Calculated properties

When Tl2AgCaCl5 (space group Cmc21) is calculated with DFT-HSE06, the calculated direct band gap is 4.29 eV, the calculated fundamental gap including spin–orbit effects is 3.70 eV and the calculated minimum vertical band gap in the presence of SOC is 4.02 eV.